Simulation summary

Q: What does PET-OMat-S (machine-learned potential) give for InSnP (I4mm, #107) (remark: without LO-TO splitting)?
A: The highest optical phonon frequency at Γ is 148 cm^-1.

Task: estimate the r²SCAN result for Ta2Mo4C3 (C2/m) (-1.6% biaxial strain in the (001) plane).
Answer: a-axis length 10.70 Å, b lattice parameter 3.021 Å, cell parameter along the c axis 7.224 Å, theoretical density 11.36 g/cm^3, ⟨dNN⟩ 2.119 Å and shortest C nearest-neighbour distance 2.103 Å

Q: What does v2-sregTM give for HfPd (P4/nmm, #129) (+1.5% equibiaxial strain in (110))?
A: The density of states N(E) averaged over approximately EF ± 0.2 eV is 0.853 states/eV per atom.

Task: estimate the SOGGA11 result for In8AsP3Sb4 (C2) (remark: doubtful: it includes the strain energy of another functional's geometry).
Answer: formation energy per atom -0.06 eV per atom